| formula | space group | case | theory | result |
|---|---|---|---|---|
| ZrMo2O8 | C2/c | (110) surface | r2SCAN meta-GGA | ionisation energy 9.21 eV |
| Ac-In compound AcIn₃ | P6₃/mmc | spin-orbit: if heavy | the Boltzmann equation for a metal (r2SCAN, scaled by Ziman's formula, with PBEsol's spin-orbit correction) | electrical resistivity due to phonon scattering at 77 K in the Ziman approximation, using r2SCAN with any correction for spin-orbit interaction 6.32 μΩ·cm |